Simulation summary

VASP (PBEsol with hybrid band edges) run on SnS doped with sodium (10^20.4 cm⁻³) and antimony (10^20.5 cm⁻³) and annealed at 275 °C following growth at 700 °C in 10^−2.5 bar of hydrogen with anion share 1 (remark: hydrogen from H2 or its compound with the anion, whichever gives it the lower chemical potential) finished: log10 p (cm^-3) = 19.81, acceptor level measured from the valence-band edge = 0.00140 eV, solid solubility as log10(atoms/cm³) = 20.78, supersaturation of the dopant = -0.0961 eV
derived from a search for surface states (r2SCAN) run on ordered Ba1.5Sr0.5MgTeO6 in #160 finished: semilocal E_g(surface)/E_g(bulk) = 84 %
PET-MAD, on a structure that it relaxed and DFT didn't run on Rh2BeTe in P4/nmm, (001) surface finished: ΔE_ads of O* (MLFF energy, MLFF-optimised geometry) = 2.68 eV, E_ads(OH) from MLIP relaxation = 1.39 eV, ΔE_ads(O) − ΔE_ads(OH) (MLIP energies, MLIP-relaxed geometry) = 1.30 eV
r2SCAN+rVV10 run on BeInF3 in Pbca finished: crystal density = 4.09 g/cm^3, E_coh = 4.67 eV atom⁻¹
r²SCAN run on Hg2Mo2O7 (mercury molybdenum oxide) in #13 finished: enthalpy of formation = -1.63 eV atom⁻¹
r²SCAN run on Rh7Si6Te8 in P21/c finished: total magnetic moment per atom = 0.00 μB/atom
DD-r2SCANH with spin-orbit coupling run on thortveitite-type calcium pyroarsenate in #12 finished: DD-r2SCANH minimum direct gap minus fundamental gap = 0.00 eV
Our DFT code (PBE) run on Fe Σ5(210) GB + Be finished: ΔE_seg = -0.996 eV per solute, embrittling potency = -0.517 eV per solute, segregation energy E_seg of the most weakly bound solute atom = -0.996 eV, GB expansion δz = 0.682 angstrom